With GGA-PBEsol, we obtain for Sn2Cu2Ni in No. 187 (under +2.4% shear between [1-100] and [0001]) a lowest zone-centre optic mode frequency (negative when imaginary) of 86.77 cm^-1.
Calculations on Si3CO8 in No. 1 with r²SCAN yield a G_Hill of 26.84 GPa, a VRH Young's modulus of 70.60 GPa, a maximum zone-centre phonon frequency ω_max of the modelled cell of 1229 cm^-1, an E_mix (ref. SiO2 and CO2, both P1) of 45.02 meV per atom, a polycrystalline Poisson's ratio ν (Hill average) of 0.315 and a polycrystalline P-wave velocity of 6.694 km/s.
With GGA-PBEsol, we obtain for Cu4CdSrO6 in No. 25 (biaxial ε∥ = +1.2%, (001) plane) a mean density of states in a window of roughly ±0.4 eV centred on EF of 0.300 states/eV per atom, a strain energy per atom of 2.396 meV per atom and a mean in-plane stress (negative in compression) of 2.550 GPa.
With GGA-PBEsol, we obtain for Mg2C3 in No. 12 (biaxial ε∥ = -1.5%, (100) plane) a mean atomic volume of 11 Å³ per atom.
Calculations on MgSe2 in R-3m with HSE yield a lowest zone-centre optic mode frequency (negative when imaginary) of 99.38 cm^-1.
Calculations on Al2InYN4 in No. 82 with r²SCAN yield a bulk modulus K of 161 GPa.
Calculations on Hf2PtPd in Amm2 with GGA-PBEsol yield a calculated band gap Eg of 0.0 eV.
Calculations on Co2Si in No. 225 (biaxial ε∥ = -2%, (001) plane) with PET-OMat-S (machine-learned potential) yield a lowest zone-centre optic mode frequency (negative when imaginary) of 228.6 cm^-1.